First-principles data

transition-state theory on ωB97M-V//r²SCAN+rVV10 gives MoO2Cl2 adsorbed on a full inhibitor layer of acetic acid (bound by AcOH + OH* → C2H3O2* + H2O; 3.9 per nm²) on amorphous Ta2O5 surface bearing 4.7 OH groups per nm² (simulation cell cross-section 1.27 nm²) (remark: not checked against measurements; one patch of a glass that a learned potential made; the slab has a lower form; with estimated vibrations) a molecular desorption activation energy from the local Arrhenius slope at 400 °C of 1.40 eV, a log10 of the molecular desorption rate constant in s⁻¹ at 250 °C of 5.3, a log10 of the molecular desorption rate constant in s⁻¹ at 400 °C of 8.3 and a log10 of the molecular desorption rate constant in s⁻¹ at 550 °C of 10.2.
transition-state theory on optB88-vdW//r²SCAN+rVV10 gives Mo(CO)6 adsorbed on SiO2 (amorphous, Si-CH3 surface density 4.1/nm²) (simulation cell cross-section 1.45 nm²) (remark: not checked against measurements; one patch of a glass that a learned potential made; the slab may have a lower form) a molecular desorption activation energy from the local Arrhenius slope at 250 °C of 0.59 eV, a log10 of the molecular desorption rate constant in s⁻¹ at 150 °C of 9.7, a log10 of the molecular desorption rate constant in s⁻¹ at 250 °C of 11.0, a log10 of the molecular desorption rate constant in s⁻¹ at 350 °C of 11.9 and a log10 of the molecular desorption rate constant in s⁻¹ at 450 °C of 12.6.
transition-state theory on r²SCAN+rVV10 gives HfCl4 adsorbed on a full inhibitor layer of butylamine (bound by BuNH2 → C4H10N* + ½ H2; 2.5 per nm²) on clean ruthenium (0001) surface (simulation cell cross-section 1.57 nm²) (remark: not checked against measurements; with estimated vibrations) a molecular desorption activation energy from the local Arrhenius slope at 250 °C of 0.97 eV, a log10 of the attempt frequency for molecular desorption in s⁻¹ at 250 °C of 17.6, a log10 of the molecular desorption rate constant in s⁻¹ at 150 °C of 6.0, a log10 of the molecular desorption rate constant in s⁻¹ at 250 °C of 8.2 and a log10 of the molecular desorption rate constant in s⁻¹ at 350 °C of 9.7.
transition-state theory on optB88-vdW//r²SCAN+rVV10 gives tricarbonyl(trimethylenemethane)ruthenium adsorbed on a full inhibitor layer of butanethiol (bound by BuSH → C4H9* + S* + ½ H2; 2.7 per nm²), less one molecule per cell, on clean tungsten (110) surface (simulation cell cross-section 1.48 nm²) (remark: not checked against measurements; the inhibitors move aside, over an unknown barrier; with estimated vibrations) a molecular desorption activation energy from the local Arrhenius slope at 250 °C of 3.66 eV, a log10 of the molecular desorption rate constant in s⁻¹ at 150 °C of -23.4, a log10 of the molecular desorption rate constant in s⁻¹ at 250 °C of -15.0 and a log10 of the molecular desorption rate constant in s⁻¹ at 350 °C of -9.4.